{"compound": "orthorhombic TaNF", "space_group": "No. 65", "method": "PBEsol", "cell volume per atom [Å3/atom]": 12.6}
{"compound": "fcc Ni", "method": "SCAN", "magnetic moment per atom [μB per atom]": 0.78, "measured": "saturation moment per atom = 0.61 μB (fcc, 0 K)"}
{"compound": "Bi5SbSe2Te7", "space_group": "P3m1", "system": "+0.5% biaxial strain in the (0001) plane", "method": "PET-OMat-S+D3(BJ) (machine-learned potential)", "E_strain [meV per atom]": 0.262, "mean in-plane stress (negative in compression) [GPa]": 0.253}
{"compound": "monoclinic ZrSi₅N₈", "space_group": "No. 6", "method": "PBE", "conduction-band effective mass [mₑ]": 1.16}